DFT results

A surface Al atom (bonded to 7 Al, and to Si of the adsorbate; 0.3 Å above the adsorbate-free surface's top heavy atom) beside the adsorbed product of the step SiMe3(NMe2) → SiMe3* + NMe2* on bare Al(111) (coverage 0.91 per nm²) was studied in r2SCAN+rVV10 (remark: the product may have lower forms), where its shortest bond length Al-Al equals 2.83 Å, its longest bond length Al-Al equals 3.02 Å and its bond length Al-Si (to the adsorbate) equals 2.55 Å.